Q: What does transition-state theory on r²SCAN+rVV10 give for H2O adsorbed on a full inhibitor layer of trimethoxy(propyl)silane (bound by Si(nPr)(OMe)3 + H* → SiC5H13O2* + CH4O; 1.8 per nm²) on TiN(111) with a full monolayer of O at the next-layer N lattice sites and 1/3 ML H bonded to O (1.62 nm² supercell, gas pressure 10 Pa) (remark: this method missed its lab check on layers' densities and losses)?
A: The log10 of the equilibrium fractional coverage by the intact molecule, ignoring reactions (250 °C) is -5.1.

Task: estimate the transition-state theory on HSE06-D3(BJ)//r²SCAN+rVV10 result for Mo(CO)6 adsorbed on hydroxylated monoclinic HfO2(-111) surface with 2.3 terminal and 2.3 bridging OH groups per nm² (1.31 nm² supercell, gas pressure 10 Pa) (remark: not checked against measurements).
Answer: log10 of the equilibrium fractional coverage by the intact molecule, ignoring reactions (250 °C) -5.1

Task: estimate the transition-state theory on ωB97M-V//r²SCAN+rVV10 result for (cyclopentadienyl)tris(dimethylamido)hafnium adsorbed on a full inhibitor layer of CF3COOH (bound by CF3COOH + OH* → C2O2F3* + H2O; 3.4 per nm²), less one molecule per cell, on non-crystalline SiO2 with 4.1 surface OH groups per square nanometer (1.45 nm² supercell, gas pressure 10 Pa) (remark: not checked against measurements; one patch of a glass that a learned potential made; the slab has a lower form; with estimated vibrations).
Answer: log10 of the equilibrium fractional coverage by the intact molecule, ignoring reactions (250 °C) -7.5

Task: estimate the transition-state theory on r²SCAN+rVV10 result for MoCl5 adsorbed on a full inhibitor layer of (dimethylamino)trimethylsilane (bound by SiMe3(NMe2) → SiC5H14N* + ½ H2; 1.9 per nm²) on pristine Cu(110) (1.08 nm² supercell, gas pressure 10 Pa) (remark: not checked against measurements; the inhibitors move aside, over an unknown barrier; with estimated vibrations).
Answer: log10 of the equilibrium fractional coverage by the intact molecule, ignoring reactions (400 °C) 0.0

Q: What does transition-state theory on r²SCAN+rVV10 give for WF6 adsorbed on a full inhibitor layer of bis(dimethylamino)dimethylsilane (bound by SiMe2(NMe2)2 → SiC4H12N* + C2H6N*; 1.3 per nm²) on pristine W(110) (1.48 nm² supercell, gas pressure 10 Pa) (remark: not checked against measurements; the inhibitors move aside, over an unknown barrier; with estimated vibrations)?
A: The log10 of the equilibrium fractional coverage by the intact molecule, ignoring reactions (400 °C) is -4.9.

Q: What does transition-state theory on r²SCAN+rVV10 give for HfCl4 adsorbed on a full inhibitor layer of butyltrihydroxysilane (bound by Si(nBu)(OH)3 → SiC4H11O3* + ½ H2; 5.1 per nm²) on bare Ru(0001) (1.57 nm² cell, gas at 10 Pa) (remark: not checked against measurements; with estimated vibrations)?
A: The log10 of the equilibrium fractional coverage by the intact molecule, ignoring reactions (250 °C) is -9.9.